Compound; Case; Theory; Remark; Result
NH2O⁻-induced rupture of the Si–Si bond in the model silicon cluster SiH3-SiH3 in water; explicit solvation by 3 further H2O, 1 mol dm⁻³ etchant, by an associative mechanism; DLPNO-CCSD(T)/CBS//B3LYP-D4 plus ωB97M-V/SMD solvation; "this method missed its lab check; in ωB97M-V/SMD it lies below a neighboring minimum, so is no barrier from that side; the vibrations don't confirm a saddle"; Gibbs energy of the second transition state relative to the separated reactants (Si-O forms and Si-Si breaks, 25 °C) 39.1 kJ/mol
AlN; manganese incorporated on the aluminum sublattice, charge 0, spin 2, about C3v symmetry, nucleus: Al with 4 N at 1.88 to 1.91 Å, 3.09 Å from the atom with the most spin, mean of 3 alike; PBEsol on HSE06 geometries; the isotropic part lacks core polarization; "isotropic hyperfine parameter a for ²⁷Al 6.20 MHz; axial part b of the aluminum-27 hyperfine interaction (A∥ = A_iso + 2b) 0.80 MHz"